According to hybrid DFT (HSE06), Ti16Ge8O47Te (space group P1) has a formation energy of -2.61 eV per atom. According to DFT (r2SCAN), InPt3N (space group Pm-3m, #221) has a formation energy of 0.33 eV per atom. At the r2SCAN+rVV10 level, LiAs3O8 (space group C2/c) shows a formation energy of -1.44 eV per atom. According to DFT (r2SCAN), Sr2CuAsTe (space group P63/mmc) has a formation energy of -1.33 eV per atom. According to r2SCAN+rVV10, without spin-orbit coupling, averaged at 300 K, over all directions, MoCdSrBaO6 (space group R-3, #148) has a mean hole mass of 1.29 mₑ. According to DFT (r2SCAN), Ti2Nb3O7(PO4)3 (space group P2/c) has a volume of 11.5 Å³ per atom. At the r2SCAN+D4 level, BiYLi2Te (space group R-3m, #166) shows a density of 5.31 g/cm³ and an energy above competing phases of 184 meV/atom. At the r2SCAN with the RPA's correction level, the neutral oxygen vacancy (VO) in ilmenite-type calcium stannate shows an energy of a vacancy of O with the RPA's correction of 5.04 eV. At the DFT (PBEsol) level, Ti2Ir3Ga (space group C2/m) shows a bulk modulus of 250 GPa. According to DFT (r2SCAN), Ag2Y7CaGeSi6As3 (space group Cm, #8) has a density of 5.03 g/cm³, an energy above competing phases of 30 meV/atom, a cohesive energy of 4.85 eV/atom and a states at Fermi level of 0.29 per eV per atom. When MgGeO3 (R-3) is measured, the density is 4.97 g/cm³ (ilmenite). According to r2SCAN+rVV10, ilmenite-type MgGeO3 (space group R-3) has a density of 5.00 g/cm³, an energy above competing phases of 0 meV/atom and a cohesive energy of 5.29 eV/atom. Measurements on CuInTe2 (I-42d) find a density of 6.1 g/cm³ (chalcopyrite) and a cohesive energy of 2.78 eV per atom (mass spectrometry). At the r2SCAN+rVV10 level, chalcopyrite copper indium telluride shows a density of 6.03 g/cm³, an energy above competing phases of -29 meV/atom and a cohesive energy of 3.26 eV/atom.